Calculated properties

crystal, case, theory, remark, "ΔG‡(25 °C, largest rise from reactants or any earlier minimum) [kJ/mol]", lg(k/s⁻¹) per bond from Eyring theory at 25 °C and c(etchant) = 1 mol/L
the aqueous cleavage of the Si-N bond of Si(NH2)3-NH2 (a cluster model of silicon nitride) by H3PO4, "3 further explicit waters, etchant at 1 mol/L, associative path", ωB97M-V/C-PCM//B3LYP-D4, this method missed its lab check; ωB97M-V's Si-N barriers are far below those from measured etch rates, 52.5, 3.6